DFT results

Within transition-state theory on r2SCAN+rVV10, the reaction O-H* + Ru(EtCp)2 → O-Ru(EtCp)* + EtCpH (Ru(EtCp)2 = bis(ethylcyclopentadienyl)ruthenium) at a full inhibitor layer of (3-aminopropyl)triethoxysilane (bound by APTES + H* → SiC7H18NO2* + C2H6O; 1.4 per nm²), less one molecule per cell, on amorphous SiO2 with 4.1 OH/nm² (1.45 nm² surface unit cell, gas-phase pressure of 10 Pa) (remark: not checked against measurements; one patch of a glass that a learned potential made; the slab has a lower form; with estimated vibrations) is found to have an activation energy of the reaction from the adsorbed state, from the local Arrhenius slope at 250 °C of 2.42 eV, a log10(ν / s⁻¹) of the reaction out of the adsorbed state at 250 °C of 11.1, a lg(k/s⁻¹) for the reaction starting from the adsorbed state, 250 °C of -12.2, a log10(k_−1/s⁻¹) for the reverse step at 250 °C of 4.0, an Ea,des of the gaseous product at 250 °C (Arrhenius) of 1.53 eV and a log10(A_des / s⁻¹) for the gaseous product at 250 °C of 17.7.

Within ωB97X-D3(BJ), gaseous Ca(OH)2⁺ (doublet, cation of: dihydroxocalcium) is found to have a Hirshfeld atomic charge of Ca of 1.21 e, a Hirshfeld group charge of each hydroxido ligand of -0.11 e, a Hirshfeld spin on Ca of -0.01 and a Hirshfeld spin per OH ligand of 0.51.

Within r2SCAN, an O atom (bonded to 1 Ga and 3 Zn; 2.73 Å from the defect) at an O vacancy (charge 0; the missing O was bonded to 1 Ga and 3 Zn; nearest metals Zn at 1.5 Å, Zn at 1.6 Å, Zn at 1.9 Å, Ga at 2.6 Å and Zn at 3.1 Å) in a-InGaZnO (In:Ga:Zn = 1:3:6) (remark: such values missed their lab check; a learned potential made the glass; includes a lasting rearrangement of the glass) is found to have a ¹⁷O quadrupolar coupling constant C_Q of -3.26 MHz and a quadrupolar asymmetry parameter ηQ of 0.63.

splitting of molecularly adsorbed O2 into 2 O adatoms on Ni/Si-terminated NiSi(111) was studied in optB88-vdW//rev-vdW-DF2 (remark: the same calculation in rev-vdW-DF2 missed its lab check; it probably has a faster way to split; the top lies below the separated reactants or products), where its energy barrier for the surface reaction from the adsorbed initial state equals -0.01 eV and its transition-state energy relative to the gas-phase reactant equals -3.26 eV.

O_i in alpha-GeSe (μi = μi(pure element) for every species) was studied in rev-vdW-DF2 with HSE06 band edges (remark: a lower state may be missing; not checked against measurements), where its ΔHf (EF = E_VBM + Eg/2) equals -1.28 eV and its thermodynamically stable charge state at EF = E_VBM + Eg/2 equals 0.00 e.

Within r2SCAN, Si on Hf's site next to interstitial O in monoclinic HfO2 (P21/c) (charge 0, on the O site with 4 Hf at 2.14 to 2.25 Å) is found to have a Bader charge of one O atom 0.9 Å from the defect center of -0.81 e, a mean net Bader charge of 3 oxygen atoms located 2.0 Å from the center of the defect (algebraically lower of 2 site types there) of -1.47 e, a Bader charge of one O atom 2.0 Å from the defect center (higher value of the 2 types at that distance) of -0.69 e, an avg. Bader charge (2 O sites, 2.5 Å from defect center) of -1.28 e, a Bader charge of one O atom 2.6 Å from the defect center of -1.44 e and a Bader charge of one Hf atom 3.1 Å from the defect center of 2.66 e.

A Ga atom (bonded to 4 O; 2.97 Å from the defect) at an O vacancy holding one H (charge -1; as H on metal; the missing O was bonded to 2 In and 2 Zn; nearest metals Zn at 2.1 Å, In at 2.2 Å, In at 2.3 Å, Zn at 2.3 Å and Ga at 3.4 Å) in low-density amorphous structure of InGaZnO4 at 5.24 grams per cubic centimetre was studied in LAK on r2SCAN geometries (remark: such values missed their lab check; a learned potential made the glass; it may ionize in a larger cell; metals trap two of the electrons, and in HSE06 such forms are almost never as stable as charge +1), where its ⁷¹Ga quadrupole coupling C_Q (eQV_zz/h) equals 15.1 MHz.

the wet-etch reaction in which aqueous HF2⁻ breaks the Si-Si bond of silicon modeled as a Si(SiH3)2(OH)-SiH3 cluster (1 further explicit water, etchant at 1 mol/L, associative path) was studied in ωB97M-V/SMD//B3LYP-D4 (remark: this method missed its lab check; no saddle was found, so a constrained structure stands in for it; with so few waters the separated reactants lie too high, so the etchant seems too reactive), where its relative electronic energy of TS2 (Si–Si scission, separated reactants = 0) equals 19.2 kJ/mol.

the gas-phase ion-pair formation e⁻ + TaCl4(NMe2) → TaCl3(NMe2)⁺ + Cl⁻ + e⁻ was studied in ωB97M-V//ωB97X-D3(BJ) (remark: not checked against measurements), where its reaction threshold energy from thermochemistry at 0 K equals 6.63 eV.

Sn_Si in beta-Si3N4 (P6_3/m, No. 176) (RTA at 300 K, 1×10²⁰ cm⁻³ defects in the -2 charge state, Sn displaced on relaxation into an interstitial–vacancy-like pair, without phonon–carrier scattering) was studied in r2SCAN + T-matrix and Boltzmann transport (remark: this method missed its lab check on dopants that give free carriers; the defect's scattering is probably a little low; this method makes the pure crystal's conductivity far too high), where its upper cutoff frequency for 50% of the cumulative phonon thermal conductivity equals 3.4 THz and its mean free path below which phonons carry 50% of the heat equals 120 nm.

the reaction AlH2F* → AlHF* + H* on Ru(0001) was studied in r2SCAN+rVV10//rev-vdW-DF2 (remark: the same calculation in rev-vdW-DF2 missed its lab check), where its energy barrier for the surface reaction from the adsorbed initial state equals 0.08 eV and its transition-state energy relative to the gas-phase reactant equals -3.94 eV.

Within HSE06, t-phase Hf0.5Zr0.5O2 (space group P42/nmc) with 6.25 cation% C (cell and ions relaxed to zero stress, single Hf15Zr15C2O64 SQS cell) (remark: not checked against measurements; the tetragonal cell is distorted, and is tetragonal only on average) is found to have a calculated Eg (counting any defect levels) of 5.69 eV.

Within PBEsol, a single Ir adatom at an A-type step on Ir(111) with Ti in every other edge site (remark: the same calculation in r2SCAN+rVV10 missed its lab check on barriers; the added element's arrangement is assumed) is found to have a diffusion barrier for hops on the terrace above the step of 0.518 eV, a hop barrier for an adatom attached at the step's foot, moving along the step of 1.433 eV, an activation energy for hopping down over the step edge, starting at the upper edge of 0.896 eV, an excess energy of the hop-down transition state over the terrace-hop transition state of -0.382 eV, a step-edge exchange barrier for downward transport, referenced to the adatom at the upper edge of 0.109 eV and an ES barrier for descent by exchange, E_saddle(step) − E_saddle(terrace) of -1.169 eV.

Within HSE06, a vacancy of O next to interstitial H in beta-Ga2O3 (C2/m) (on the O site with 4 Ga neighbours at a mean 2.01 Å, net spin 0 μB at charge +3 and 1 μB at charge +2, in a metastable form at charge +2) (remark: one charge is never the lowest (negative U); the pair isn't bound at some charges; the host also self-traps holes; such energies were too low in their lab check) is found to have a classical (Franck-Condon) emission energy for radiative hole capture at charge +2 of 2.50 eV.

Within optB88-vdW//rev-vdW-DF2, H2(ads) on Rh(111) with an initial acetylacetonate coverage of 2.5 per nm² (1.57 nm² cell, acac: acetylacetonate) (remark: the same calculation in rev-vdW-DF2 missed its lab check on clean surfaces; it may split as it lands; the clean surface's cell may differ in width) is found to have a change in adsorbate binding energy from the clean surface (positive = weakened, negative = strengthened) of 0.10 eV.

Within r2SCAN+rVV10//rev-vdW-DF2, AlI adsorbed on Al/Ni-terminated NiAl(110) precovered with 3.2 I per nm² (0.94 nm² cell) (remark: the same calculation in rev-vdW-DF2 missed its lab check on clean surfaces) is found to have an adsorbate binding energy (negative = attractive) of -3.16 eV and a change in adsorbate binding energy from the clean surface (positive = weakened, negative = strengthened) of -0.21 eV.

the gas-phase dissociative ionization e⁻ + Nb(NEt2) → Nb⁺ + NEt2 + 2 e⁻ was studied in PBE0-D3(BJ)//ωB97X-D3(BJ) (remark: not checked against measurements; an atom's spin-orbit lowering may be too small), where its reaction threshold energy from thermochemistry at 0 K equals 10.20 eV.

Within HSE06 ΔSCF, a Si atom (bonded to 4 O at 1.62 to 1.64 Å; 5.3 Å into the amorphous SiO2 from the interface) in a stack of (100)-oriented orthorhombic HfO2 on amorphous SiO2 (remark: atoms' shifts narrowly missed their lab check; one small model of the interface; the frozen core made Si's shifts 12% too large in test molecules) is found to have a Si 2p core-electron binding energy shift (ΔCEBE), with the a-SiO2 interior average set to zero of 0.12 eV.

Within r2SCAN, Ag at the Σ5 (310)[001] symmetric tilt grain boundary in bcc Mo (substituting for Mo 2.1 Å from the boundary plane, one solute atom per 0.78 nm²) (remark: this method missed its lab check) is found to have an E_seg vs. substitutional solute in bulk Mo (E_seg < 0: segregation favored) of -0.50 eV.

Within r2SCAN, antipolar o-Hf0.5Zr0.5O2 (Pbca) with Si substituted at 9.38% of the cation sites (cell and ions relaxed to zero stress, single Zr15Hf14Si3O64 SQS cell) (remark: not checked against measurements) is found to have a shortest cell edge in the pseudocubic setting of 5.002 Å, an intermediate pseudocubic lattice parameter of 5.089 Å and a largest pseudocubic lattice parameter of 5.192 Å.

Within PBEsol (partly with r2SCAN force constants) + T-matrix and Boltzmann transport, Cr on Ga's site in wurtzite GaN (P63mc) (charge +1, 2 unpaired electrons, no free-carrier scattering, 1e20 defects/cm³, averaged over directions) (remark: the same calculation in r2SCAN missed its lab check on dopants that give free carriers; the defect's scattering is probably a little low; leaves out scattering by the defect's spin or reorientation; the change in the bonds probably reaches beyond the atoms calculated; from a small supercell, whose images affect the defect strongly) is found to have a κL reduction at 300 K of 21 % and an increase in thermal resistivity at 300 K of 1.2 m K/kW.

Within r2SCAN+rVV10, Hf/C co-substituted zinc-blende Al0.75Sc0.25N with cation-site Hf and anion-site C fractions of 8.33% and 8.33% respectively (cell and ions relaxed to zero stress, single Al32Sc12Hf4C4N44 SQS cell) is found to have an average effective coordination number of Al of 4.0, a mean bond distance of Al to its bonded neighbours of 1.924 Å, an average effective coordination number of Sc of 4.0, a mean bond distance of Sc to its bonded neighbours of 2.076 Å, an average effective coordination number of Hf of 4.0 and a mean bond distance of Hf to its bonded neighbours of 2.064 Å.

The reaction Ru(cymene)(chd) → RuC16H20* + H* + H* (in which further bonds part too; Ru(cymene)(chd) = (1,3-cyclohexadiene)(p-cymene)ruthenium) on bare W(110) (1.13 nm² cell) was studied in optB88-vdW//r2SCAN+rVV10 (remark: not checked against measurements; other bonds change too), where its annealed-surface reaction energy, separated reactants to adsorbed products equals -6.17 eV.

Within transition-state theory on PBE0-D3(BJ), the gas-phase reaction SiH3(OMe) → SiH4 + HCHO (remark: not checked against measurements) is found to have a decadic logarithm of k∞ in s⁻¹ at a temperature of 200 °C of -20.1, a decadic logarithm of k∞ in s⁻¹ at a temperature of 300 °C of -14.4 and a decadic logarithm of k∞ in s⁻¹ at a temperature of 400 °C of -10.3.

An isolated 0.51 nm thick (10-10) slab of TaN (P-6m2, No. 187) (4 atomic layers thick, inequivalent surfaces, Ta termination on top, current in the [1-210] direction at 300 K) was studied in PBEsol on rescaled r2SCAN geometries (remark: not checked against measurements; a lower magnetic state may have been missed), where its ballistic-limit G/W (chemical potential shift Δμ = -0.2 eV) equals 6.61 G₀/nm, its ballistic-limit G/W (chemical potential shift Δμ = -0.1 eV) equals 6.23 G₀/nm, its ballistic-limit G/W (chemical potential shift Δμ = +0.1 eV) equals 5.28 G₀/nm and its ballistic-limit G/W (chemical potential shift Δμ = +0.2 eV) equals 5.60 G₀/nm.

Within CCSD(T)//ωB97X-D3(BJ), F⁻ formation from gaseous HfF4(NH3) by electron-induced ion-pair dissociation, leaving HfF3(NH3)⁺ (remark: not checked against measurements) is found to have a reaction threshold energy from thermochemistry at 0 K of 9.59 eV.

An isolated 1.15 nm thick (111) slab of Ta (Im-3m, No. 229) (number of atomic layers N = 12) was studied in RPBE on rescaled r2SCAN geometries (remark: functionals differ widely on its moments), where its Fermi-level DOS per atom equals 1.35 states/(eV atom).

one Re atom on free-standing graphene with a four-atom hole (one C and its three neighbours) whose 6 rim atoms each carry one H was studied in RPBE on r2SCAN+rVV10 geometries (remark: the same calculation in r2SCAN+rVV10 missed its lab check; a lower state that displaces an atom of the sheet isn't counted), where its most favourable site energy, adatom on the perfect sheet taken as zero equals -1.83 eV.

ZrO2 with the monoclinic P21/c structure, Lu acceptors on 6.25% of the cation sublattice, O-site vacancies (1.56%) providing charge compensation (lattice-matched to the polar phase's (111) plane under +2% biaxial strain, own minimum-energy orientation, cation disorder from a single Zr30Lu2O63 SQS) was studied in PBEsol (remark: not checked against measurements), where its tr(ε^S)/3 (static, relative) equals 21.6, its strain-clamped static relative permittivity normal to the film, long axis at about 55° and twofold axis at about 55° to the normal, which lies in the obtuse angle equals 21.9, its average ion-clamped dielectric constant ε∞ equals 5.39, its ε_min^S (static, smallest principal value) equals 18.3, its intermediate principal value of the clamped static dielectric tensor equals 22.7 and its largest principal low-frequency dielectric constant, clamped (fixed strain) equals 23.9.

Within HSE06, a Si dangling bond (backed by two N and one O) with added H near the interface of Si4O5N2 on Si(001) (d_int = 4.1 Å (in a-Si4O5N2, from interface #1)) (remark: one site in one model; a lower structure may be missing; not checked against measurements) is found to have a passivation reaction energy referenced to molecular H2 (EF at Si mid-gap, negative = exothermic) of -0.70 eV.

a single interstitial Cu atom in a-HfSiO4 (q = +1, cell-to-cell mean) was studied in RPA on r2SCAN's orbitals (remark: not checked against measurements; a learned potential made the glass; from 1 of 3 cells), where its correction to the r2SCAN barrier for migrating 10 Å from the lowest-energy site equals 0.03 eV.

NiHCl adsorbed on Ni(111) was studied in rev-vdW-DF2, where its q_ads (Bader) equals -0.37 e, its adsorption-induced work function change at a coverage of one adsorbate per 0.85 nm² equals -0.03 eV and its top harmonic vibrational frequency of the adsorbed species equals 1369 cm⁻¹.